Simulation summary

gas-phase dissociative electron attachment e⁻ + Zr(OMe)2 → Zr(OMe) + OCH3⁻ by ωB97M-V//ωB97X-D3(BJ) (remark: not checked against measurements; a ground state's spin is unsure; spin-contaminated) => thermodynamic energy threshold E$_{thr}$ at 0 K 3.39 eV
gas-phase dissociative attachment (e + PtBr(CO) → CO + PtBr⁻) by PBE0-D3(BJ)//ωB97X-D3(BJ) (remark: not checked against measurements; includes a large, rough spin-orbit shift) => thermodynamic energy threshold E$_{thr}$ at 0 K 0.60 eV
the gas-phase dissociative electron attachment e⁻ + n-C3F7I → CF3CF2CFI⁻ + F, parent molecule: heptafluoro-1-iodopropane by PBE0-D3(BJ)//ωB97X-D3(BJ) (remark: not checked against measurements) => thermodynamic energy threshold E$_{thr}$ at 0 K 2.50 eV
gas-phase dissociative electron attachment e⁻ + TaCl2(OEt) → TaCl2⁻ + OEt by ωB97M-V//ωB97X-D3(BJ) (remark: not checked against measurements; spin-contaminated; a ground state's spin is unsure; a structure keeps a stray imaginary mode) => thermodynamic energy threshold E$_{thr}$ at 0 K 3.45 eV
the gas-phase ion-pair formation e⁻ + BMe(NH2) → B(NH2)⁺ + CH3⁻ + e⁻ by B2GP-PLYP-D3(BJ)//ωB97X-D3(BJ) (remark: not checked against measurements) => thermodynamic energy threshold E$_{thr}$ at 0 K 11.85 eV
dissociative electron ionisation of isolated CF$_{3}$SO$_{3}$H (products: SO$_{2}$(OH), CF$_{3}$⁺, 2 e⁻), parent molecule: trifluoromethanesulfonic acid by r²SCAN-D4//ωB97X-D3(BJ) (remark: not checked against measurements) => thermodynamic energy threshold E$_{thr}$ at 0 K 11.71 eV
gas-phase dissociative electron attachment e⁻ + AlMe2(GeH3) → AlMe2⁻ + GeH3 by ωB97M-V//ωB97X-D3(BJ) (remark: not checked against measurements) => thermodynamic energy threshold E$_{thr}$ at 0 K 2.09 eV
gas-phase ion-pair formation e⁻ + HfCl3(Me-amd) → HfCl2(Me-amd)⁺ + Cl⁻ + e⁻, Me-amd: N,N'-dimethylacetamidinato by B2GP-PLYP-D3(BJ)//ωB97X-D3(BJ) (remark: not checked against measurements) => thermodynamic energy threshold E$_{thr}$ at 0 K 7.12 eV
SiH$_{2}$ClSiH$_{2}$ + H⁻ channel of DEA to gaseous Si$_{2}$H$_{5}$Cl, parent molecule: chlorodisilane by r²SCAN-D4//ωB97X-D3(BJ) (remark: not checked against measurements) => thermodynamic energy threshold E$_{thr}$ at 0 K 2.89 eV
the gas-phase dissociative ionization e⁻ + GaCl3(OMe2) → GaCl2(OMe2)⁺ + Cl + 2 e⁻ by ωB97M-V//ωB97X-D3(BJ) (remark: not checked against measurements) => thermodynamic energy threshold E$_{thr}$ at 0 K 10.99 eV
the gas-phase dissociative electron attachment e⁻ + Rh(hfac)(C2H4)2 → Rh(C2H4)2⁻ + hfac, hfac: hexafluoroacetylacetonato by r²SCAN-D4//ωB97X-D3(BJ) (remark: not checked against measurements) => thermodynamic energy threshold E$_{thr}$ at 0 K 3.11 eV
the gas-phase dissociative ionization e⁻ + TiI → Ti + I⁺ + 2 e⁻ by CCSD(T)//ωB97X-D3(BJ) (remark: not checked against measurements; includes a large, rough spin-orbit shift; a ground state's spin is unsure) => thermodynamic energy threshold E$_{thr}$ at 0 K 13.01 eV
gas-phase electron-impact dissociative ionization Ga(OSiH$_{3}$) + e⁻ → Ga⁺ + SiH$_{3}$O + 2e⁻ by PBE0-D3(BJ)//ωB97X-D3(BJ) (remark: not checked against measurements) => thermodynamic energy threshold E$_{thr}$ at 0 K 10.90 eV
the gas-phase ion-pair formation e⁻ + MnH → Mn⁺ + H⁻ + e⁻ by CCSD(T)//ωB97X-D3(BJ) (remark: not checked against measurements; a ground state's spin is unsure) => thermodynamic energy threshold E$_{thr}$ at 0 K 8.24 eV
gas-phase ion-pair formation e⁻ + PhEt → Ph⁻ + C2H5⁺ + e⁻, parent molecule: ethylbenzene by CCSD(T)//ωB97X-D3(BJ) (remark: not checked against measurements) => thermodynamic energy threshold E$_{thr}$ at 0 K 11.32 eV
gas-phase dissociative electron attachment e⁻ + Si(NMe2)(OMe)2 → Si(NMe2)(OMe) + OCH3⁻ by PBE0-D3(BJ)//ωB97X-D3(BJ) (remark: not checked against measurements) => thermodynamic energy threshold E$_{thr}$ at 0 K 1.32 eV
gas-phase dissociative electron attachment e⁻ + HfCp(NH2) → Hf(NH2) + Cp⁻ by PBE0-D3(BJ)//ωB97X-D3(BJ) (remark: not checked against measurements) => thermodynamic energy threshold E$_{thr}$ at 0 K 2.58 eV
dissociative electron attachment to gas-phase InF$_{2}$I yielding InF$_{2}$⁻ + I by B2GP-PLYP-D3(BJ)//ωB97X-D3(BJ) (remark: not checked against measurements) => thermodynamic energy threshold E$_{thr}$ at 0 K -0.59 eV
gas-phase dissociative ionization e⁻ + tBuNHNH2 → CH3C(CH2)(CH3)NHNH2 + H⁺ + 2 e⁻, parent molecule: tert-butylhydrazine by CCSD(T)//ωB97X-D3(BJ) => thermodynamic energy threshold E$_{thr}$ at 0 K 17.91 eV
gas-phase electron-impact dissociative ionization GeCl$_{2}$(NH$_{2}$)$_{2}$ + e⁻ → Cl⁺ + GeCl(NH$_{2}$)$_{2}$ + 2e⁻ by CCSD(T)//ωB97X-D3(BJ) (remark: not checked against measurements) => thermodynamic energy threshold E$_{thr}$ at 0 K 17.06 eV
gas-phase dissociative ionization e⁻ + SiMe2Cl → SiMeCl⁺ + CH3 + 2 e⁻ by r²SCAN-D4//ωB97X-D3(BJ) (remark: not checked against measurements) => thermodynamic energy threshold E$_{thr}$ at 0 K 10.80 eV
dissociative electron attachment to gas-phase SbHBr$_{2}$ yielding SbHBr⁻ + Br by ωB97M-V//ωB97X-D3(BJ) (remark: not checked against measurements) => thermodynamic energy threshold E$_{thr}$ at 0 K 0.92 eV
SiH$_{2}$Cl + F⁻ channel of DEA to gaseous SiH$_{2}$FCl by CCSD(T)//ωB97X-D3(BJ) (remark: not checked against measurements) => thermodynamic energy threshold E$_{thr}$ at 0 K 3.28 eV
dissociative electron attachment to gas-phase MoSF yielding MoF⁻ + S by CCSD(T)//ωB97X-D3(BJ) (remark: not checked against measurements; some of this molecule's thresholds have a large triples correction; a ground state's spin is unsure) => thermodynamic energy threshold E$_{thr}$ at 0 K 3.73 eV
the gas-phase ion-pair formation e⁻ + Ir(CO)2 → Ir(CO)⁻ + CO⁺ + e⁻ by B2GP-PLYP-D3(BJ)//ωB97X-D3(BJ) (remark: not checked against measurements; includes a large, rough spin-orbit shift) => thermodynamic energy threshold E$_{thr}$ at 0 K 14.64 eV
production of OH⁻ plus PO(OH)$_{2}$ by dissociative attachment of a free electron to vapor-phase H$_{3}$PO$_{4}$, parent molecule: phosphoric acid by ωB97M-V//ωB97X-D3(BJ) (remark: not checked against measurements) => thermodynamic energy threshold E$_{thr}$ at 0 K 3.48 eV
gas-phase dissociative ionization e⁻ + Mo(NtBu)2(NMe2) → Mo(NtBu)(NMe2)⁺ + NtBu + 2 e⁻ by ωB97M-V//ωB97X-D3(BJ) (remark: not checked against measurements; a ground state's spin is unsure) => thermodynamic energy threshold E$_{thr}$ at 0 K 11.01 eV
gas-phase electron-impact dissociative ionization HfOCl + e⁻ → Cl⁺ + HfO + 2e⁻ by PBE0-D3(BJ)//ωB97X-D3(BJ) (remark: not checked against measurements) => thermodynamic energy threshold E$_{thr}$ at 0 K 17.39 eV
gas-phase ion-pair dissociation e⁻ + GeH$_{3}$(OH) → GeH$_{2}$(OH)⁺ + H⁻ + e⁻ by CCSD(T)//ωB97X-D3(BJ) (remark: not checked against measurements) => thermodynamic energy threshold E$_{thr}$ at 0 K 10.33 eV
the gas-phase ion-pair formation e⁻ + Cu(NH2)(acac) → Cu(NH2)⁺ + acac⁻ + e⁻, acac: acetylacetonato by B2GP-PLYP-D3(BJ)//ωB97X-D3(BJ) (remark: not checked against measurements) => thermodynamic energy threshold E$_{thr}$ at 0 K 7.80 eV
gas-phase dissociative electron attachment e⁻ + HfCl4(OMe2) → HfCl4⁻ + Me2O by B2GP-PLYP-D3(BJ)//ωB97X-D3(BJ) (remark: not checked against measurements) => thermodynamic energy threshold E$_{thr}$ at 0 K -0.24 eV
the gas-phase dissociative ionization e⁻ + SiH3(CH2SiMe3) → SiH3 + CH2SiMe3⁺ (rearranged) + 2 e⁻ by r²SCAN-D4//ωB97X-D3(BJ) (remark: not checked against measurements) => thermodynamic energy threshold E$_{thr}$ at 0 K 10.00 eV